Calculated properties

Sr2VNbO6 (C2/m), magnetic ordering: ferromagnetic
functional: vdW-DF
magnetic moment: 0.20 μB/atom

Fe5Co2Ni (R3m), (0001)-plane biaxial strain: +2.4%
functional: DFT (r2SCAN)
magnetic moment: 2.35 μB/atom

Fe2Rh5Pt (I4/mmm)
functional: BLYP+SOC
magnetic moment: 0.95 μB/atom

NiMn (P4/mmm)
functional: MVS
magnetic moment: 0.00 μB/atom

Mn4Rh4CoIr3Si4 (P-43m)
functional: HISS
magnetic moment: 1.26 μB/atom

MoCuO4 (Cmmm)
functional: r2SCAN-L
magnetic moment: 0.15 μB/atom

triuranium octoxide (Cmmm), (010)-plane biaxial strain: +1.5%
functional: HISS
magnetic moment: 0.18 μB/atom

Co3Al4 (I4/mmm)
functional: SOGGA
magnetic moment: 0.35 μB/atom